compound	system	method	remark	reaction energy (from the separated reactants to the adsorbed products) [eV]
amorphous HfO2 with 6.7 OH per nm²	reaction HfCl4 → HfCl3* + Cl* at a full inhibitor layer of pivalic acid (bound by tBuCOOH + OH* → C5H9O2* + H2O; 3.3 per nm²), less one molecule per cell,, 1.19 nm² cell	optB88-vdW//r2SCAN+rVV10	not checked against measurements; in the adsorbed product the ligand only bridges to the surface; one patch of a glass that a learned potential made	-1.97